Calculated properties

[r2SCAN+rVV10] Pd3P2Se6S2 (space group P-3m1): magnetic moment = 0.0 μ_B/atom
[r2SCAN+rVV10] KNa3Be2I8 (space group Pmc21): density = 3.69 g/cm3, E_coh = 2.82 eV/atom
[r²SCAN] Li2HgB2 (space group R-3m): density = 6.06 g/cm3, energy relative to competing phases = 97 meV/atom, E_coh = 3.42 eV/atom, density of states at the Fermi level = 0.21 per eV per atom
[r²SCAN] Zr2CO (space group R-3m): atomic volume = 13 Å3/atom
[r²SCAN] NaBi(CO3)2 (space group R-3): density = 4.71 g/cm3, energy relative to competing phases = -6 meV/atom, E_coh = 5.15 eV/atom
[HSE06+D3] CaLu2Se4 (space group R-3m): atomic volume = 25 Å3/atom
[r²SCAN] K2NbVO6 (space group Amm2): atomic volume = 13 Å3/atom
[r²SCAN] Cr3Zn2C (space group P4132), spin polarization neglected: density = 7.58 g/cm3, E_coh = 3.36 eV/atom, density of states at the Fermi level = 0.525 per eV per atom
[r2SCAN+rVV10] NaAgIn4Pb (space group P4/mmm): calculated band gap = 0.0 eV
[r²SCAN] Cu3Se8 (space group R-3): magnetic moment = 0.0 μ_B/atom
[r²SCAN] MgTiO2(OH)2 (space group Pm): E_f = -2.4 eV/atom
[r²SCAN] NaTaMoO6 (space group R3): E_f = -2.5 eV/atom
[r²SCAN] Ta22Cd5C22 (space group I4/mmm): α_sol (flat surface) = 26 %, Q_LSP (−ε′/ε″) at 633 nm = 1.26, R(633 nm) = 74 %, polarization-dependent reflectance difference (633 nm) = 9 points, intermediate-to-maximum principal plasma frequency ratio = 1, luminous transmittance in daylight (10 nm film) = 36 %
[r2SCAN+rVV10] avogadrite (KBF4) (space group Pnma): frequency of the lowest-lying optic mode at the zone centre = 50 1/cm, maximum phonon frequency ω_max at Γ (with NAC) = 1181 1/cm
[r²SCAN] K2TaSbO6 (space group P23): density = 5.26 g/cm3, energy relative to competing phases = 33 meV/atom, E_coh = 5.25 eV/atom
[r2SCAN+rVV10] ZnHBr (space group P212121): dn_avg/dP = 44.03 10⁻³ per GPa, stress-optical constant C_max = 18.3 per TPa, highest AO figure of merit for longitudinal acoustic waves = 51.24 10⁻¹⁵ s³/kg, max. Brillouin FOM (n⁷p²/ρv) = 638.8 10⁻⁹ m² s/kg
[r²SCAN] CaCo2Si2 (space group I4/mmm): current spin polarisation (positive for majority spin) = 0.0 %
[r²SCAN] Li4Au2InSn (space group P-4m2): transparency bandwidth above the lowest plasmon energy = 0.00 eV, spectral width of the hyperbolic region = 0.00 eV, chroma = 61, L* value = 90, CIELAB red–green component = -10, CIE 1976 colour parameter b* = 60
[HSE] Cs4Br9Cl3 (space group Pm): calculated band gap = 3.4 eV
[r²SCAN] RuP8 (space group C2/m): density = 3.82 g/cm3, E_coh = 3.93 eV/atom, density of states at the Fermi level = 0.145 per eV per atom
[r2SCAN, for the best-conducting or the mean polarisation] Ca4In3Ge4 (space group C2/m): lowest plasmon energy (best-conducting or mean polarization) = 12.84 eV
[r2SCAN+rVV10] Ag2InAlTe4 (space group I-4): frequency of the lowest-lying optic mode at the zone centre = 27 1/cm, maximum phonon frequency ω_max at Γ (with NAC) = 315 1/cm
[r2SCAN+rVV10] Pt2ScTe4I (space group P3m1): E_f = -0.7 eV/atom
[DD-r2SCANH with spin-orbit coupling] InBO2 (space group R-3c): DD-r2SCANH minimum direct gap minus fundamental gap = 0.13 eV
[r2SCAN+rVV10] Ba2Pd (space group R-3m): atomic volume = 45 Å3/atom
[r2SCAN+rVV10] RbRhSe2 (space group R-3m): atomic volume = 24 Å3/atom
[r²SCAN] NaLi5Sb2 (space group P4/mmm): atomic volume = 19 Å3/atom
[GGA-PBEsol] Li2BaPt3P3 (space group P-6m2): magnetic moment = 0.0 μ_B/atom
[GGA-PBE] Pd2SnPo (space group P-6m2), wavelength: 633, thickness: 10: lowest plasma energy E_p over electric-field directions = 5.01 eV, R(633 nm) = 66 %, Q_LSP (−ε′/ε″) at 633 nm = 0.61, L* value = 84, CIELAB red–green component = -2, CIE 1976 colour parameter b* = 11
[r2SCAN+rVV10] HgCdO2 (space group R-3m): conduction-band effective mass = 0.34 m0
[r2SCAN+rVV10] NaCaBe2As4 (space group P4mm): density = 4.19 g/cm3, energy relative to competing phases = 55 meV/atom, E_coh = 3.48 eV/atom, density of states at the Fermi level = 0.28 per eV per atom
[r²SCAN] La4BiO4(SO4)(OH)S2 (space group Pc): E_f = -2.6 eV/atom